First-principles data

compound  system  method  remark  result
amorphous carbon-doped silicon oxide (SiCOH) with a methyl/Si molar ratio of unity (represented by Si22C22O33H66)  one N2 molecule, at one cell's bottleneck, centred 1.54 Å from the nearest atom of the undisturbed glass, closest contact N to H 2.46 Å  rev-vdW-DF2 on r2SCAN+rVV10 geometries  not checked against measurements; the glass is a bond-switching model; the gas only turns or shifts at the saddle; the top is approximate, as no saddle converged  activation energy for permeation, from the gas phase to the top of the easiest path through the glass 0.55 eV; bottleneck energy of the easiest diffusion path through the glass, relative to the most stable site 0.71 eV
low-density amorphous SiO2  one N2 molecule, at one cell's bottleneck, in a ring of 8 Si and 8 O atoms, centred 2.76 Å from the nearest atom of the undisturbed glass, closest contact N to O 2.84 Å  PBE0-D3(BJ) on r2SCAN+rVV10 geometries  not checked against measurements; the glass is a bond-switching model; one of the path's saddles is unconfirmed, so the barrier may be too low; the top is approximate, as no saddle converged  activation energy for permeation, from the gas phase to the top of the easiest path through the glass -0.08 eV; bottleneck energy of the easiest diffusion path through the glass, relative to the most stable site 0.22 eV
hydrogenated amorphous silicon carbonitride (SiCN:H) with 39% H (modelled as Si36N22C28H54)  one H2 molecule, at one cell's bottleneck, centred 1.96 Å from the nearest atom of the undisturbed glass, closest contact H to H 1.84 Å  PBE0-D3(BJ) on r2SCAN+rVV10 geometries  not checked against measurements; the glass is a bond-switching model  activation energy for permeation, from the gas phase to the top of the easiest path through the glass 0.07 eV; bottleneck energy of the easiest diffusion path through the glass, relative to the most stable site 0.22 eV
organosilicate glass (SiCOH) with CH3/Si = 2/3 (Si27C18O45H54 model)  one CO molecule, at one cell's bottleneck, centred 1.91 Å from the nearest atom of the undisturbed glass, closest contact C to H 2.48 Å  r2SCAN on r2SCAN+rVV10 geometries  not checked against measurements; the glass is a bond-switching model; the top is approximate, as no saddle converged  activation energy for permeation, from the gas phase to the top of the easiest path through the glass 0.11 eV; bottleneck energy of the easiest diffusion path through the glass, relative to the most stable site 0.17 eV
Si40C44H60 model of a-SiC:H at 42 at% H  one triplet O2 molecule  r2SCAN on r2SCAN+rVV10 geometries  not checked against measurements; the glass is a bond-switching model; the search can miss sites where the gas takes an electron or reacts; in some cells the gas is partly an ion, which semilocal DFT favours, or another electronic state may be lower  median of E_TS − E_gas for permeation over 5 cells (TS: highest point of the easiest path through the glass, gas: free-gas reference state) 1.76 eV; activation energy for diffusion, from the most stable site to the top of the easiest path through the glass (median of 5 cells) 1.43 eV
fluorinated silica glass (SiOF) at 7 at.% F (simulated as Si36F8O68)  one NO molecule, at one cell's bottleneck, in a ring of 8 Si and 8 O atoms, centred 2.41 Å from the nearest atom of the undisturbed glass, closest contact N to O 2.66 Å  rev-vdW-DF2 on r2SCAN+rVV10 geometries  not checked against measurements; the glass is a bond-switching model; the search can miss sites where the gas takes an electron or reacts  activation energy for permeation, from the gas phase to the top of the easiest path through the glass 0.26 eV; bottleneck energy of the easiest diffusion path through the glass, relative to the most stable site 0.54 eV
Si3N4 with an amorphous structure  one Ne atom, at one cell's bottleneck, in a ring of 5 Si and 5 N atoms, centred 2.01 Å from the nearest atom of the undisturbed glass, closest contact Ne to N 2.23 Å  rev-vdW-DF2 on r2SCAN+rVV10 geometries  not checked against measurements; a learned potential made the glass  activation energy for permeation, from the gas phase to the top of the easiest path through the glass 2.95 eV; bottleneck energy of the easiest diffusion path through the glass, relative to the most stable site 2.75 eV
amorphous organosilica (SiCOH) with a quarter of its siloxane linkages replaced by Si-CH2-Si (represented by Si32C16O48H32)  one Xe atom  r2SCAN+rVV10  not checked against measurements; the glass is a bond-switching model  median of E_TS − E_gas for permeation over 5 cells (TS: highest point of the easiest path through the glass, gas: free-gas reference state) 1.41 eV; ZPVE-corrected permeation energy barrier (top of the easiest percolation path through the glass, free gas taken as zero, median over 5 cells) 1.43 eV; activation energy for diffusion, from the most stable site to the top of the easiest path through the glass (median of 5 cells) 1.61 eV; ZPE-corrected diffusion barrier (highest point on the lowest-barrier path through the glass, relative to the most stable site, median of 5 cells) 1.62 eV
amorphous SiBCN with 8 at.% H (Si28B24N54C8H10 model)  one Ne atom, at one cell's bottleneck, in a ring of 7 Si, 2 B and 9 N atoms, centred 1.73 Å from the nearest atom of the undisturbed glass, closest contact Ne to H 1.84 Å  r2SCAN+rVV10  not checked against measurements; the glass is a bond-switching model; the top is approximate, as no saddle converged  activation energy for permeation, from the gas phase to the top of the easiest path through the glass 0.10 eV; bottleneck energy of the easiest diffusion path through the glass, relative to the most stable site 0.27 eV; zero-point vibrational energy correction to the permeation barrier height 0.02 eV
hydrogenated amorphous carbon (a-C:H) with 36% H (modelled as C96H54)  one HCl molecule, at one cell's bottleneck, in a ring of 17 C atoms, centred 1.51 Å from the nearest atom of the undisturbed glass, closest contact H to C 1.92 Å  r2SCAN+rVV10  not checked against measurements; the glass is a bond-switching model; for the intact gas, which may also react with the glass  activation energy for permeation, from the gas phase to the top of the easiest path through the glass 2.46 eV; bottleneck energy of the easiest diffusion path through the glass, relative to the most stable site 2.79 eV; zero-point vibrational energy correction to the permeation barrier height 0.07 eV
P2O5-SiO2 glass with an atomic ratio Si:P of 8:1 (model composition Si32P4O74)  one NO molecule, at one cell's bottleneck, in a ring of 9 Si, 1 P and 10 O atoms, centred 2.25 Å from the nearest atom of the undisturbed glass, closest contact N to O 2.37 Å  rev-vdW-DF2 on r2SCAN+rVV10 geometries  not checked against measurements; the glass is a bond-switching model; the search can miss sites where the gas takes an electron or reacts  activation energy for permeation, from the gas phase to the top of the easiest path through the glass 0.61 eV; bottleneck energy of the easiest diffusion path through the glass, relative to the most stable site 0.87 eV
Si30C10O55H30 supercell representing OSG (SiCOH) with 1 terminal methyl per 3 Si  one Cl2 molecule, at one cell's bottleneck, in a ring of 13 Si and 13 O atoms, centred 1.66 Å from the nearest atom of the undisturbed glass, closest contact Cl to H 2.61 Å  PBE0-D3(BJ) on r2SCAN+rVV10 geometries  not checked against measurements; the glass is a bond-switching model; a lower path may be missing  activation energy for permeation, from the gas phase to the top of the easiest path through the glass 0.74 eV; bottleneck energy of the easiest diffusion path through the glass, relative to the most stable site 1.24 eV
amorphous silicon oxycarbide with 9% C and no H (modelled as Si42C10O64)  one NO molecule, at one cell's bottleneck, centred 2.82 Å from the nearest atom of the undisturbed glass, closest contact N to O 2.87 Å  rev-vdW-DF2 on r2SCAN+rVV10 geometries  not checked against measurements; the glass is a bond-switching model; the search can miss sites where the gas takes an electron or reacts; what the saddle joins is unconfirmed; the top is approximate, as no saddle converged  activation energy for permeation, from the gas phase to the top of the easiest path through the glass -0.14 eV; bottleneck energy of the easiest diffusion path through the glass, relative to the most stable site 0.19 eV
hydrogenated amorphous silicon carbonitride (SiCN:H) with 21% H (modelled as Si46N32C26H28)  one NH3 molecule, at one cell's bottleneck, in a ring of 11 Si, 5 C and 6 N atoms, centred 1.79 Å from the nearest atom of the undisturbed glass, closest contact H to N 1.85 Å  PBE0-D3(BJ) on r2SCAN+rVV10 geometries  not checked against measurements; the glass is a bond-switching model; for the intact gas, which may also react with the glass  activation energy for permeation, from the gas phase to the top of the easiest path through the glass 0.31 eV
amorphous SiO2 network averaging 1/6 OH group per Si atom (model stoichiometry Si36O75H6)  one H2O molecule  r2SCAN on r2SCAN+rVV10 geometries  not checked against measurements; the glass is a bond-switching model; in some cells a lower path may be missing  median of E_TS − E_gas for permeation over 5 cells (TS: highest point of the easiest path through the glass, gas: free-gas reference state) 0.29 eV; activation energy for diffusion, from the most stable site to the top of the easiest path through the glass (median of 5 cells) 0.87 eV
BPSG (Si28B6P4O75 model, Si:B:P = 14:3:2)  one Cl2 molecule, at one cell's bottleneck, in a ring of 5 Si, 1 B, 1 P and 7 O atoms, centred 2.19 Å from the nearest atom of the undisturbed glass, closest contact Cl to B 2.56 Å  rev-vdW-DF2 on r2SCAN+rVV10 geometries  not checked against measurements; the glass is a bond-switching model  activation energy for permeation, from the gas phase to the top of the easiest path through the glass 1.23 eV; bottleneck energy of the easiest diffusion path through the glass, relative to the most stable site 1.59 eV
AlN with an amorphous structure  one H2 molecule, at one cell's bottleneck, in a ring of 4 Al and 4 N atoms, centred 1.72 Å from the nearest atom of the undisturbed glass, closest contact H to N 1.65 Å  r2SCAN on r2SCAN+rVV10 geometries  not checked against measurements; a learned potential made the glass; for the intact gas, which may also react with the glass  activation energy for permeation, from the gas phase to the top of the easiest path through the glass 3.01 eV; bottleneck energy of the easiest diffusion path through the glass, relative to the most stable site 2.24 eV
Si2N2O with an amorphous structure  one Kr atom, at one cell's bottleneck, in a ring of 6 Si, 2 N and 4 O atoms, centred 1.98 Å from the nearest atom of the undisturbed glass, closest contact Kr to N 2.44 Å  r2SCAN+rVV10  not checked against measurements; a learned potential made the glass  activation energy for permeation, from the gas phase to the top of the easiest path through the glass 5.04 eV; bottleneck energy of the easiest diffusion path through the glass, relative to the most stable site 5.36 eV; zero-point vibrational energy correction to the permeation barrier height 0.03 eV
Si4O5N2 with an amorphous structure  one Cl2 molecule, at one cell's bottleneck, in a ring of 8 Si, 3 N and 5 O atoms, centred 2.13 Å from the nearest atom of the undisturbed glass, closest contact Cl to O 2.57 Å  PBE0-D3(BJ) on r2SCAN+rVV10 geometries  not checked against measurements; a learned potential made the glass; for the intact gas, which may also react with the glass  activation energy for permeation, from the gas phase to the top of the easiest path through the glass 4.18 eV; bottleneck energy of the easiest diffusion path through the glass, relative to the most stable site 4.13 eV
GeS2 with an amorphous structure  one H2 molecule, at one cell's bottleneck, centred 2.71 Å from the nearest atom of the undisturbed glass, closest contact H to S 2.71 Å  PBE0-D3(BJ) on r2SCAN+rVV10 geometries  not checked against measurements; a learned potential made the glass  activation energy for permeation, from the gas phase to the top of the easiest path through the glass 0.04 eV; bottleneck energy of the easiest diffusion path through the glass, relative to the most stable site 0.17 eV
amorphous HfO2  one He atom, at one cell's bottleneck, in a ring of 4 Hf and 4 O atoms, centred 1.89 Å from the nearest atom of the undisturbed glass, closest contact He to O 2.09 Å  r2SCAN+rVV10  not checked against measurements; a learned potential made the glass; the top is approximate, as no saddle converged  activation energy for permeation, from the gas phase to the top of the easiest path through the glass 1.46 eV; bottleneck energy of the easiest diffusion path through the glass, relative to the most stable site 1.39 eV; zero-point vibrational energy correction to the permeation barrier height 0.08 eV
amorphous SiOCN with 11 at.% H (Si40O40N18C10H14 model)  one Kr atom, at one cell's bottleneck, in a ring of 8 Si, 1 C, 2 N and 5 O atoms, centred 2.12 Å from the nearest atom of the undisturbed glass, closest contact Kr to H 2.40 Å  r2SCAN+rVV10  not checked against measurements; the glass is a bond-switching model  activation energy for permeation, from the gas phase to the top of the easiest path through the glass 0.83 eV; bottleneck energy of the easiest diffusion path through the glass, relative to the most stable site 1.11 eV; zero-point vibrational energy correction to the permeation barrier height 0.02 eV
hydrogenated amorphous silicon, with 10% H (modelled as H12Si108)  one H2 molecule, at one cell's bottleneck, centred 2.23 Å from the nearest atom of the undisturbed glass, closest contact H to Si 2.25 Å  r2SCAN on r2SCAN+rVV10 geometries  not checked against measurements; a learned potential made the glass; for the intact gas, which may also react with the glass; the gas only turns or shifts at the saddle; the barrier is only a lower bound for its path  activation energy for permeation, from the gas phase to the top of the easiest path through the glass 1.51 eV; bottleneck energy of the easiest diffusion path through the glass, relative to the most stable site 1.25 eV
Al2SiO5 with an amorphous structure  one triplet O2 molecule, at one cell's bottleneck, in a ring of 3 Al, 3 Si and 6 O atoms, centred 1.58 Å from the nearest atom of the undisturbed glass, closest contact O to O 2.38 Å  r2SCAN+rVV10  not checked against measurements; a learned potential made the glass; bonds of the glass change; the search can miss sites where the gas takes an electron or reacts  activation energy for permeation, from the gas phase to the top of the easiest path through the glass 1.78 eV; bottleneck energy of the easiest diffusion path through the glass, relative to the most stable site 2.09 eV; zero-point vibrational energy correction to the permeation barrier height 0.07 eV
Al2O3 with an amorphous structure  one Ne atom  PBE0-D3(BJ) on r2SCAN+rVV10 geometries  not checked against measurements; a learned potential made the glass  median of E_TS − E_gas for permeation over 5 cells (TS: highest point of the easiest path through the glass, gas: free-gas reference state) 2.96 eV; activation energy for diffusion, from the most stable site to the top of the easiest path through the glass (median of 5 cells) 2.57 eV